PET-OMat-S (machine-learned potential) run on MoHgInF6 [P312] finished: elastic constant C11 = -33.38 GPa, elastic constant C12 = 60.24 GPa, elastic constant C13 = 1.09 GPa, elastic constant C33 = 12.86 GPa, elastic constant C44 = 0.00 GPa
MACE-MPA-0 (machine-learned potential) run on rhombohedral Pd₂Ni₃Sn₂ [No. 166] finished: elastic constant C11 = 227.0 GPa, elastic constant C12 = 130.0 GPa, elastic constant C13 = 86.22 GPa, elastic constant C33 = 184.8 GPa, elastic constant C44 = 8.89 GPa
PBEsol run on cubic PdAuSn [No. 216] (remark: doubtful: the cell is unstable against strain in DFT) finished: elastic constant C11 = 104.2 GPa, elastic constant C12 = 122.9 GPa, elastic constant C44 = -16.83 GPa
PET-MAD-S 1.6 (machine-learned potential) run on tetragonal ZrTaSn [No. 129] finished: elastic constant C11 = 124.0 GPa, elastic constant C12 = 155.5 GPa, elastic constant C13 = 82.44 GPa, elastic constant C33 = 241.9 GPa, elastic constant C44 = 48.09 GPa
PBEsol run on V2Ir3 [I4/mmm] (remark: doubtful: the cell is unstable against strain in DFT) finished: elastic constant C11 = 106.0 GPa, elastic constant C12 = 514.6 GPa, elastic constant C13 = 227.2 GPa, elastic constant C33 = 402.5 GPa, elastic constant C44 = 105.0 GPa
PBEsol run on rhombohedral Pb₃ZnSe₃Te [No. 160] finished: elastic constant C11 = 60.57 GPa, elastic constant C12 = 59.67 GPa, elastic constant C13 = 45.36 GPa, elastic constant C33 = 80.41 GPa, elastic constant C44 = 25.23 GPa
PET-MAD-S 1.6 (machine-learned potential) run on tetragonal LaY₂Sn [No. 123] finished: elastic constant C11 = 51.59 GPa, elastic constant C12 = 53.53 GPa, elastic constant C13 = 35.94 GPa, elastic constant C33 = 33.19 GPa, elastic constant C44 = 39.76 GPa
PET-OMat-S (machine-learned potential) run on trigonal BaZnCu₂P₂ [No. 164] (remark: doubtful: the cell is unstable against strain in DFT) finished: elastic constant C11 = 108.5 GPa, elastic constant C12 = 81.31 GPa, elastic constant C13 = 47.10 GPa, elastic constant C33 = 118.4 GPa, elastic constant C44 = -171.4 GPa
HSE06 run on tetragonal AgAl₄Si [No. 123] finished: elastic constant C11 = 75.00 GPa, elastic constant C12 = 100.0 GPa, elastic constant C13 = 85.32 GPa, elastic constant C33 = 61.78 GPa, elastic constant C44 = 30.81 GPa
PBEsol run on NaLiMgSe2 [I-4m2] (remark: doubtful: the cell is unstable against strain in DFT) finished: elastic constant C11 = 62.06 GPa, elastic constant C12 = 8.24 GPa, elastic constant C13 = 10.93 GPa, elastic constant C33 = 57.17 GPa, elastic constant C44 = -10.84 GPa
HSE06 run on tetragonal AgPd₂Sn [No. 99] (remark: doubtful: the cell is unstable against strain in DFT) finished: elastic constant C11 = 108.2 GPa, elastic constant C12 = 118.9 GPa, elastic constant C13 = 97.47 GPa, elastic constant C33 = 181.3 GPa, elastic constant C44 = 23.67 GPa
PET-OMAD-S (machine-learned potential) run on tetragonal Ta₂V₅ [No. 139] finished: elastic constant C11 = 235.9 GPa, elastic constant C12 = 139.8 GPa, elastic constant C13 = 135.5 GPa, elastic constant C33 = 238.3 GPa, elastic constant C44 = -6.39 GPa
BLYP run on VRh [Pm-3m] (remark: doubtful: the cell is unstable against strain in DFT) finished: elastic constant C11 = 133.8 GPa, elastic constant C12 = 199.6 GPa, elastic constant C44 = 69.69 GPa
SevenNet-0 (machine-learned potential) run on trigonal CuAu₂BiIn [No. 156] finished: elastic constant C11 = 69.99 GPa, elastic constant C12 = 94.56 GPa, elastic constant C13 = 63.58 GPa, elastic constant C33 = 65.65 GPa, elastic constant C44 = -11.44 GPa
PBEsol run on rhombohedral Ba₂ScBiO₆ [No. 148] (remark: doubtful: the cell is unstable against strain in DFT) finished: elastic constant C11 = 124.2 GPa, elastic constant C12 = 202.1 GPa, elastic constant C13 = 82.53 GPa, elastic constant C33 = 235.1 GPa, elastic constant C44 = 26.02 GPa, shear modulus (Hill average) = 64.44 GPa
SevenNet-l3i5 (machine-learned potential) run on tetragonal KAgO [No. 129] (remark: doubtful: the cell is unstable against strain in DFT) finished: elastic constant C11 = 17.59 GPa, elastic constant C12 = 85.58 GPa, elastic constant C13 = 30.09 GPa, elastic constant C33 = 52.60 GPa, elastic constant C44 = 12.20 GPa
SevenNet-0 (machine-learned potential) run on Na2ZnO2 [R-3m] (remark: doubtful: it relaxed to a cell whose proportions differ from the given one's by over 8%) finished: elastic constant C11 = 5.45 GPa, elastic constant C12 = 109.9 GPa, elastic constant C13 = 0.01 GPa, elastic constant C33 = 0.09 GPa, elastic constant C44 = 0.02 GPa
MACE-MPA-0 (machine-learned potential) run on tetragonal SrMgO₂ [No. 129] (remark: doubtful: the cell is unstable against strain in DFT) finished: elastic constant C11 = -951.2 GPa, elastic constant C12 = 1219 GPa, elastic constant C13 = 30.50 GPa, elastic constant C33 = 170.4 GPa, elastic constant C44 = 41.93 GPa
HSE06 run on cubic VPt₂Al [No. 225] (remark: doubtful: the cell is unstable against strain in DFT) finished: elastic constant C11 = 132.2 GPa, elastic constant C12 = 223.0 GPa, elastic constant C44 = 83.65 GPa
PET-MAD-S 1.6 (machine-learned potential) run on tetragonal K₂MgSiTe₄ [No. 82] (remark: doubtful: the cell is unstable against strain in DFT) finished: elastic constant C11 = 44.83 GPa, elastic constant C12 = 14.82 GPa, elastic constant C13 = 14.15 GPa, elastic constant C33 = 18.41 GPa, elastic constant C44 = 8.95 GPa
PBEsol run on cubic Cu₂AlSi [No. 225] (remark: doubtful: the cell is unstable against strain in DFT) finished: elastic constant C11 = 73.53 GPa, elastic constant C12 = 140.5 GPa, elastic constant C44 = -14.06 GPa
PET-MAD-S 1.6 (machine-learned potential) run on tetragonal CuBiO₄ [No. 82] (remark: doubtful: the cell is unstable against strain in DFT) finished: elastic constant C11 = 97.72 GPa, elastic constant C12 = -11.42 GPa, elastic constant C13 = 21.91 GPa, elastic constant C33 = 50.03 GPa, elastic constant C44 = 7.51 GPa
EAM (force field) run on hexagonal Ti₄Mg₃ [No. 191] finished: elastic constant C11 = 147.9 GPa, elastic constant C12 = 81.25 GPa, elastic constant C13 = 66.19 GPa, elastic constant C33 = 183.8 GPa, elastic constant C44 = -28.83 GPa
PBEsol run on rhombohedral Mg₂NBr [No. 160] (remark: doubtful: the cell is unstable against strain in DFT) finished: elastic constant C11 = 189.9 GPa, elastic constant C12 = 47.67 GPa, elastic constant C13 = 14.06 GPa, elastic constant C33 = 150.7 GPa, elastic constant C44 = -44.67 GPa